{"formula": "transition state of the gas-phase oxidative addition Ru(tmm)(CO)2 + HI → RuH(tmm)I(CO)2", "case": "singlet path; tmm: trimethylenemethane", "xc": "ωB97X-D3(BJ)", "length of the breaking I–H bond [angstrom]": 1.62, "Mayer bond order of the breaking I–H bond": 0.88, "r(Ru–I) for the bond being formed [angstrom]": 2.83, "Mayer bond order (MBO) of the Ru–I bond being formed": 0.42, "r(Ru–H) for the bond being formed [angstrom]": 2.44, "Mayer bond order (MBO) of the Ru–H bond being formed": 0.07}
{"formula": "the reactant complex of the gas-phase oxidative addition Ru(tmm)(CO)2 + HI → RuH(tmm)I(CO)2", "case": "singlet; tmm: trimethylenemethane", "xc": "ωB97X-D3(BJ)", "interatomic distance R(I-H) for the bond cleaved during the reaction [angstrom]": 1.61, "I-H MBO (bond broken on reaction)": 0.95, "r(Ru–I) for the bond made in the reaction [angstrom]": 2.67, "Mayer bond order of the new Ru–I bond made by the reaction": 0.55, "r(Ru–H) for the bond made in the reaction [angstrom]": 3.46, "Mayer bond order of the new Ru–H bond made by the reaction": 0.00}